Calculated properties

The reaction [C2H5O]* + MoCl5 → Cl* + [C2H5O]MoCl4 at a full inhibitor layer of ethanol (bound by EtOH + OH* → C2H5O* + H2O; 3.4 per nm²) on OH-terminated a-WO<sub>3</sub> (4.1 OH/nm²) as a model for tungsten native oxide (1.46 nm² cell, gas at 10 Pa) was studied in transition-state theory on HSE06-D3(BJ)//r2SCAN+rVV10 (remark: not checked against measurements; a higher saddle may lie on the way; an unconfirmed saddle; one patch of a glass that a learned potential made; with estimated vibrations), where its log10 of the rate constant of the reaction from the adsorbed state in s⁻¹ (400 °C) equals -4.3.
The reaction Ru(tmm)(CO)3 → Ru(CO)3* + tmm* (Ru(tmm)(CO)3 = tricarbonyl(trimethylenemethane)ruthenium) at a full inhibitor layer of butanoic acid (bound by nPrCOOH → C4H7O2* + ½ H2; 6.1 per nm²), less one molecule per cell, on clean (111) surface of copper (1.48 nm² cell) was studied in r2SCAN+rVV10 (remark: not checked against measurements; the inhibitors move aside, over an unknown barrier), where its reaction energy (from the separated reactants to the adsorbed products) equals 0.81 eV.
The reaction MoOCl3* + H2 → MoHOCl2* + HCl on hydroxylated m-ZrO<sub>2</sub>(-111) with 4.5 nm⁻² bridging OH, after O-H* + MoOCl<sub>4</sub> → O-MoOCl<sub>3</sub>* + HCl (1.33 nm² cell) was studied in optB88-vdW//r2SCAN+rVV10 (remark: not checked against measurements), where its activation barrier (from the adsorbed state) equals 1.38 eV, its transition-state energy (relative to the separated reactants) equals 1.21 eV, its reaction energy (from the separated reactants to the adsorbed products) equals 1.11 eV, its reaction energy (from the separated reactants to the separated products) equals 1.25 eV and its desorption energy of the gaseous product equals 0.14 eV.
The reaction [C8H17O3P]H* + HfCp(NMe2)3 → [C8H17O3P]Hf(C5H5)(NMe2)2* + HNMe2 (HfCp(NMe2)3 = (cyclopentadienyl)tris(dimethylamido)hafnium) at a full inhibitor layer of octylphosphonic acid (bound by OctPO3H2 + OH* → PC8H18O3* + H2O; 4.1 per nm²) on a-SiO<sub>2</sub> with an OH site density of 4.1 sites/nm² (1.45 nm² cell) was studied in rev-vdW-DF2//r2SCAN+rVV10 (remark: not checked against measurements; from a constrained structure, not a true saddle; one patch of a glass that a learned potential made; the slab has a lower form), where its transition-state energy (relative to the separated reactants) equals 4.40 eV and its activation barrier (from the adsorbed state) equals 5.03 eV.
Within rev-vdW-DF2//r2SCAN+rVV10, MoO2Cl2 adsorbed on Si<sub>0.5</sub>Ge<sub>0.5</sub>(100) surface in which each Si–Ge dimer has OH on Si and H on Ge, with the OH alternating between the two sides of the row (1.22 nm² cell) (remark: not checked against measurements; a lower, reacted state exists; one random arrangement of the alloy) is found to have a molecular adsorption energy (negative if bound) of -0.77 eV.
The reaction CCTBA → Co2(CO)5(C6H10)* + CO* (CCTBA = dicobalt hexacarbonyl tert-butylacetylene) at a full inhibitor layer of aniline (bound by aniline → C6H6N* + ½ H2; 4.5 per nm²) on pristine TiN(100) (1.78 nm² cell) was studied in rev-vdW-DF2//r2SCAN+rVV10 (remark: not checked against measurements; from a constrained structure, not a true saddle), where its transition-state energy (relative to the separated reactants) equals 4.90 eV, its activation barrier (from the adsorbed state) equals 5.44 eV and its shift of the transition-state energy by the inhibitor (inhibited less uninhibited surface, each at its best site) equals 6.29 eV.
Bis(ethylcyclopentadienyl)ruthenium adsorbed on a full inhibitor layer of aniline (bound by aniline + OH* → C6H6N* + H2O; 4.6 per nm²) on OH-covered m-HfO<sub>2</sub>(-111) (terminal hydroxyls: 2.3 nm⁻², bridging hydroxyls: 2.3 nm⁻²) (1.31 nm² cell, gas at 10 Pa) was studied in transition-state theory on optB88-vdW//r2SCAN+rVV10 (remark: not checked against measurements; with estimated vibrations), where its log10 of the equilibrium fractional coverage by the intact molecule, ignoring reactions (250 °C) equals -7.6.
The reaction AlMe2(OiPr) → AlMe(OiPr)* + Me* (AlMe2(OiPr) = isopropoxodimethylaluminium) at a full inhibitor layer of aniline (bound by aniline → C6H6N* + ½ H2; 2.7 per nm²) on clean (110) surface of tungsten (1.48 nm² cell, gas at 10 Pa) was studied in transition-state theory on optB88-vdW//r2SCAN+rVV10 (remark: not checked against measurements; an unconfirmed saddle; the inhibitors move aside, over an unknown barrier; the top may be a constrained point on the way into the layer; with estimated vibrations), where its log10 of the rate constant of the reaction from the adsorbed state in s⁻¹ (250 °C) equals 0.0.
The reaction [C4H9S]* + ZnEt2 → Et* + [C4H9S]ZnEt (ZnEt2 = diethylzinc) at a full inhibitor layer of butanethiol (bound by BuSH → C4H9S* + ½ H2; 5.9 per nm²) on bare Mo(110) (1.54 nm² cell) was studied in rev-vdW-DF2//r2SCAN+rVV10 (remark: not checked against measurements; from a constrained structure, not a true saddle; the products lie above the transition state; the top may be a constrained point on the way into the layer), where its transition-state energy (relative to the separated reactants) equals 2.21 eV.
Within transition-state theory on r2SCAN+rVV10, the reaction Ru(tmm)(CO)3 → Ru(tmm)(CO)2* + CO* (Ru(tmm)(CO)3 = tricarbonyl(trimethylenemethane)ruthenium) at a full inhibitor layer of diethyl disulfide (bound by Et2S2 → 2 C2H5S*; 2.5 per nm²) on clean (0001) surface of ruthenium (1.57 nm² cell, gas at 10 Pa) (remark: not checked against measurements; from a constrained structure, not a true saddle; the inhibitors move aside, over an unknown barrier; the product can fall back, so it assumes a further step that takes 1 s; the top may be a constrained point on the way into the layer; with estimated vibrations) is found to have a log10 of the net rate per site in s⁻¹, ignoring competing reactions (150 °C) of -6.2, a log10 of the net rate per site in s⁻¹, ignoring competing reactions (250 °C) of -5.2 and a log10 of the net rate per site in s⁻¹, ignoring competing reactions (350 °C) of -5.4.
Within optB88-vdW//r2SCAN+rVV10, the reaction Ru(tmm)(CO)3 → Ru(tmm)(CO)2* + CO* (Ru(tmm)(CO)3 = tricarbonyl(trimethylenemethane)ruthenium) at a full inhibitor layer of butanal (bound by butanal → C4H7O* + ½ H2; 6.1 per nm²), less one molecule per cell, on clean (0001) surface of cobalt (1.47 nm² cell) (remark: not checked against measurements; a spectator ligand has slipped on or left its metal; the inhibitors move aside, over an unknown barrier; the reference layer relaxed to a lower form) is found to have a reaction energy (from the separated reactants to the adsorbed products) of 0.58 eV.
The reaction O-[C3H9Si]* + HfCl4 → O-HfCl3* + [C3H9Si]Cl at a full inhibitor layer of (dimethylamino)trimethylsilane (bound by SiMe3(NMe2) + H* → SiC3H9* + C2H7N; 2.8 per nm²), less one molecule per cell, on wz-CoO(0001) with 5.7 bridging OH nm⁻², as a model of the native oxide on cobalt (1.40 nm² cell, gas at 10 Pa) was studied in transition-state theory on rev-vdW-DF2//r2SCAN+rVV10 (remark: not checked against measurements; a higher saddle may lie on the way; from a constrained structure, not a true saddle; this method nearly closes the oxide's gap; with estimated vibrations), where its log10 of the rate constant of the reaction from the adsorbed state in s⁻¹ (250 °C) equals -7.7.
Within transition-state theory on r2SCAN+rVV10, (cyclopentadienyl)indium adsorbed on a full inhibitor layer of (dimethylamino)trimethylsilane (bound by SiMe3(NMe2) + H* → SiC3H9* + C2H7N; 2.7 per nm²) on amorphous Al2O3 with 7.2 OH per nm² (1.11 nm² cell) (remark: not checked against measurements; one patch of a glass that a learned potential made; the slab has a lower form; with estimated vibrations) is found to have a Arrhenius activation energy of molecular desorption (250 °C) of 0.48 eV, a log10 of the prefactor of molecular desorption in s⁻¹ (250 °C) of 16.1, a log10 of the rate constant of molecular desorption in s⁻¹ (150 °C) of 10.4, a log10 of the rate constant of molecular desorption in s⁻¹ (250 °C) of 11.5 and a log10 of the rate constant of molecular desorption in s⁻¹ (350 °C) of 12.2.
Within r2SCAN+rVV10, the reaction O-H* + Hf(NMe2)4 → O-Hf(NMe2)3* + HNMe2 (Hf(NMe2)4 = tetrakis(dimethylamido)hafnium) at a full inhibitor layer of aniline (bound by aniline + OH* → C6H6N* + H2O; 3.3 per nm²) on hydroxyl-covered hexagonal La<sub>2</sub>O<sub>3</sub>(0001) (OH coverage 10.0 nm⁻²) (1.20 nm² cell) (remark: an unconfirmed saddle; the slab has a lower form; the surface has many forms, and lower ones may exist) is found to have a Bader charge of the reacting O atom at the transition state of -1.29 e, a Bader charge of the reacting H atom at the transition state of 0.53 e, a Bader charge of the reacting Hf atom at the transition state of 2.45 e and a Bader charge of the reacting N atom at the transition state of -1.26 e.
Within r2SCAN+rVV10, the reaction Mo(NtBu)2(NMe2)* + H2 → MoH(NtBu)2* + HNMe2 on amorphous Ta<sub>2</sub>O<sub>5</sub> surface with 4.7 OH groups per nm² after bis(tert-butylimido)bis(dimethylamido)molybdenum reacts with O-H* to form O-Mo(NtBu)2(NMe2)* and release dimethylamine (1.27 nm² cell) (remark: one patch of a glass that a learned potential made; the reference surface relaxed to a lower form; the slab has a lower form) is found to have a H-N distance at the transition state (a bond that the reaction forms) of 1.50 Å, a Mo-H distance at the transition state (a bond that the reaction forms) of 1.90 Å, a H-H distance at the transition state (a bond that the reaction breaks) of 0.95 Å, a Mo-N distance at the transition state (a bond that the reaction breaks) of 2.11 Å, a lower bound on the transition state's imaginary frequency of 1113 cm-1 and a zero-point correction to the transition-state energy (relative to the separated reactants) of 0.12 eV.
The reaction Mo(C6H6)* + H2 → Mo(H2)* + C6H6 (with further changes of bonds, with the co-reactant's H-H bond parted) on Si(100)-(2×1), with one H on each dimer atom, carrying the product of Mo(C6H6)2 → Mo(C6H6)* + C6H6 (1.18 nm² cell, gas at 10 Pa) was studied in transition-state theory on r2SCAN+rVV10 (remark: not checked against measurements; a bond of the adsorbed molecule is much longer than in the gas; a lower path may exist; other bonds change too; the precursor's own reaction is doubtful; the products lie above the transition state; the reference surface isn't in its lowest form; the reference surface relaxed to a lower form; the saddle covers only an earlier part of the step), where its log10 of the prefactor of the reaction from the adsorbed state in s⁻¹ (250 °C) equals 14.9.